r²SCAN molecular dynamics gives the recoil ejection of F from the surface of H-passivated Si(111) (initially one H per top-layer Si) with HF added at a coverage of 3.5 nm⁻² (kick along the outward normal to the F atom, which has 1 F-Si bond to the surface and lies 0.28 Å below the highest atom, 1.15 nm² cell at 0 K, one trajectory after a recoil of 4.66 eV, the departing fragment being the kicked atoms with any ligands that hung on them, less any that have broken away) (remark: may be off, as the trajectory didn't conserve energy well) a maximum restoring force on the departing fragment of 4.21 eV/Å and a rise of the departing fragment at the peak restoring force of 1.25 Å. r²SCAN molecular dynamics gives the recoil ejection of Ti from the surface of fluorinated anatase TiO2(001), with 4.7 terminal F per nm² (kick along the outward normal to the Ti atom, which has 5 Ti-O bonds to the surface and lies 1.67 Å below the highest atom, 1.28 nm² cell at 0 K, one trajectory after a recoil of 15.93 eV, the departing fragment being the kicked atoms with any ligands that hung on them, less any that have broken away) a maximum restoring force on the departing fragment of 7.81 eV/Å and a rise of the departing fragment at the peak restoring force of 1.78 Å. r²SCAN molecular dynamics predicts that the recoil ejection of Si from the surface of α-cristobalite SiO2(101) surface with 4.9 Cl atoms per nm² (kick along the outward normal to the Si atom, which has 4 Si-O bonds to the surface and lies 3.37 Å below the highest atom, 1.63 nm² cell at 0 K, one trajectory after a recoil of 28.59 eV, the departing fragment being the kicked atoms with any ligands that hung on them, less any that have broken away) has a maximum restoring force on the departing fragment of 13.54 eV/Å and a rise of the departing fragment at the peak restoring force of 0.54 Å. r²SCAN molecular dynamics predicts that the recoil ejection of HfS from the surface of rearranged form of bare monoclinic HfO2(001), then modified (O replaced by S: 0.9 per nm²) (kick along the outward normal to the group HfS as a whole with ligands that it shared with its neighbours, which has 5 Hf-O and 2 S-Hf bonds to the surface and whose Hf lies 0.88 Å below the highest atom, 1.06 nm² cell at 0 K, one trajectory after a recoil of 21.61 eV, the departing fragment being the kicked atoms with any ligands that hung on them, less any that have broken away) has a maximum restoring force on the departing fragment of 8.15 eV/Å and a rise of the departing fragment at the peak restoring force of 2.89 Å. r²SCAN molecular dynamics predicts that the recoil ejection of Zr from the surface of monoclinic-phase ZrO2 (-111), bare prior to replacing O with 2 F (3.0 per square nanometre) (kick along the outward normal to the Zr atom, which has 4 Zr-O and 3 Zr-F bonds to the surface and lies 1.76 Å below the highest atom, 1.33 nm² cell at 0 K, one trajectory after a recoil of 20.15 eV, the departing fragment being the kicked atoms with any ligands that hung on them, less any that have broken away) has a maximum restoring force on the departing fragment of 8.66 eV/Å and a rise of the departing fragment at the peak restoring force of 2.21 Å. r²SCAN molecular dynamics predicts that the recoil ejection of Ge from the surface of surface formed when 0.8 O atoms per nm² are added to clean Ge(100) with p(2×2) dimer buckling (kick along the outward normal to the Ge atom, which has 2 Ge-Ge and 1 Ge-O bonds to the surface and lies 0.07 Å below the highest atom, 1.28 nm² cell at 0 K, one trajectory after a recoil of 6.258 eV, the departing fragment being the kicked atoms with any ligands that hung on them, less any that have broken away) has a maximum restoring force on the departing fragment of 4.42 eV/Å and a rise of the departing fragment at the peak restoring force of 4.13 Å. r²SCAN molecular dynamics gives the recoil ejection of Al2Cl6 from the surface of Cl/Al(111) at a coverage of 14.5 atoms/nm² (kick along the outward normal to the group Al2Cl6 as a whole, which has 1 Al-Cl bond to the surface and whose Al lies 1.21 Å below the highest atom, 0.83 nm² cell at 0 K, one trajectory after a recoil of 4.544 eV, the departing fragment being the kicked atoms with any ligands that hung on them, less any that have broken away) (remark: the fragment may still share charge with the slab where its flight was stopped) a maximum restoring force on the departing fragment of 2.03 eV/Å and a rise of the departing fragment at the peak restoring force of 1.25 Å.